First-principles data

Task: estimate the PBEsol on r2SCAN geometries result for one impact of a neutral 50 eV Ar atom on reconstructed variant of F-bearing amorphous Al₂O₃ (incident along the normal, aimed at a point 0.1 Å from the highest atom, which is F, on a line that passes 0.07 Å from F 1.3 Å above the top and 0.98 Å from Al at the top, slab at 0 K) (remark: not checked against measurements; one trajectory, not a mean; a learned potential made the glass).
Answer: lasting change in total energy on going from the undisturbed target and free incident particle to the relaxed target plus any departed particles at rest 1.12 eV

Q: What does r²SCAN give for an In atom (bonded to 5 O; to 6 O without the defect; 2.26 Å from the defect) at an O vacancy (charge +2; the missing O was bonded to 2 In, 1 Ga and 1 Zn; nearest metals In at 2.3 Å, Zn at 2.3 Å, In at 2.9 Å, Ga at 2.9 Å and Ga at 3.4 Å) in amorphous 2:3:1 indium-gallium-zinc oxide (remark: not checked against measurements; a learned potential made the glass; without the cell's charged background, about 0.2 eV higher per unit of positive charge; with the core hole its sign may differ)?
A: The In 1s BE shift (initial state only) vs. mean In BE of the defect-free film is 0.44 eV and the ΔEB(In 1s, initial state) with respect to the same site in the defect-free cell is 0.31 eV.

Task: estimate the LAK on r2SCAN geometries result for an O atom (bonded to 2 In and 1 Zn; 2.77 Å from the defect) at an O vacancy with one H 2.8 Å away (charge -1; as H on metal; the missing O was bonded to 2 In, 1 Ga and 1 Zn; the metals nearest to the vacant site are In at 1.5 Å, In at 2.1 Å, Zn at 2.2 Å, Ga at 2.2 Å and Ga at 3.4 Å) in amorphous 3:1:2 indium-gallium-zinc oxide (remark: such values missed their lab check; a learned potential made the glass; metals trap two of the electrons, and in HSE06 such forms are almost never as stable as charge +1).
Answer: ¹⁷O quadrupole coupling constant (C_Q) 3.24 MHz

Task: estimate the r²SCAN result for Mn diffusion along the Σ13 (431)[-111] symmetric tilt grain boundary in fcc Cu (remark: this method missed its lab check; may depend on the cell's width).
Answer: Mn interstitial(cy) migration barrier along [1̄11] 1.78 eV and Mn interstitial(cy) migration barrier along [25̄7] 1.78 eV

Q: What does HSE06-D3(BJ)//r2SCAN+rVV10 give for the etch step (*Si)SiCl3 + *Ge-Cl → *Si-*Ge + SiCl4(g), where the two that stay were already bonded before the step (SiCl4 leaving, with a neighbour's Cl; once the site has reacted with 2 HCl) on chlorine-passivated Si₀.₅Ge₀.₅(100)-2×1 surface with a single Cl bonded to every dimer atom (at the Si that starts bonded to Cl at 2.04, Cl at 2.04, Cl at 2.04 and Si at 2.38 Å, whose 2.38 Å bond breaks, 1.22 nm² cell) (remark: not checked against measurements; includes the strain of a crowded layer; may include the relief of strain in an etched pit; one random arrangement of the alloy)?
A: The energy change to the adsorbed products prior to desorption is 0.64 eV.

Q: What does r2SCAN ΔSCF on r2SCAN+rVV10 geometries give for an N atom (in C10H29N5Ta; bonded to 2 C and Ta, and to Si of the surface; N-C 1.50 to 1.51 Å, N-Ta 2.25 Å, N-surface Si 1.84 Å) of reacted Ta(NMe2)5 (split into C8H23N4Ta (on N and Si), H (on N) and C2H6N (on Si)) on pristine (0001) facet of β-phase Si₃N₄ (coverage 0.67 per nm²) (remark: not checked against measurements; the surface is metastable, as it has a lower form; other products may be lower)?
A: The N 1s BE shift, ref. N bonded to 2 C and Ta in gaseous Ta(NMe2)5, averaged over 5 such atoms is 2.24 eV, the initial-state contribution to the N 1s core-level binding-energy shift relative to N bonded to 2 C and Ta in gaseous Ta(NMe2)5, averaged over 5 such atoms is 3.25 eV and the ΔBE_FS(N 1s) vs. N bonded to 2 C and Ta in gas-phase Ta(N(CH3)2)5, averaged over 5 such atoms is -1.01 eV.

Q: What does transition-state theory on r2SCAN+rVV10 give for the reaction S-S + H2O → S-OH + H-S of one molecule with one S-S bond in amorphous GeS2 (at one 2.05 Å bond picked as typical, with the attacked S bonded to 1 S and 1 Ge, and the leaving S to 1 S and 1 Ge at an angle of 101° to the bond) (remark: not checked against measurements; a learned potential made the glass; may be several orders of magnitude too high; the highest of 2 saddles; no tunnelling or back reaction)?
A: The common logarithm of the rate constant in s⁻¹ at T = 25 °C, given a molecule neighboring the bond is -34.1 and the decadic logarithm of the rate in s⁻¹, normalised per bond, with the dissolved molecules in equilibrium with 1 bar of gas at 25 °C is -35.1.

Task: estimate the r2SCAN+rVV10 result for an isolated Hf adatom on Au(111) (remark: this method missed its lab check on metal adatoms; one such structure, met by chance).
Answer: E_ads relative to the isolated atom, incorporated or surface-restructured configuration -6.896 eV